formula, system, method, net charge of the reacting Re atom from Bader analysis of the transition state [e], net charge of the reacting Si atom from Bader analysis of the transition state [e], net charge of the reacting Cl atom from Bader analysis of the transition state [e]
bare Re(0001), "reaction SiH2Cl2 → SiH2Cl* + Cl* (dissociative adsorption), 1.05 nm² cell", r2SCAN+rVV10, 0.21, 1.70, -0.59